| Compound | Symmetry | Functional | Result |
|---|---|---|---|
| Cs6I3Br2F | C2/m | r2SCAN+rVV10 | occupation n_2p per F atom 5.9; centre of gravity of the occupied F 2p states with respect to the top of the valence band -1.72 eV |
| CeB4O8H2Cl | Cc, no. 9 | r2SCAN+U | occupation n_2p per B atom 1.1; centre of gravity of the occupied B 2p states with respect to the top of the valence band -7.38 eV; occupation n_2p per O atom 4.9; centre of gravity of the occupied O 2p states with respect to the top of the valence band -5.36 eV; occupation n_3p per Cl atom 5.5; centre of gravity of the occupied Cl 3p states with respect to the top of the valence band -2.92 eV |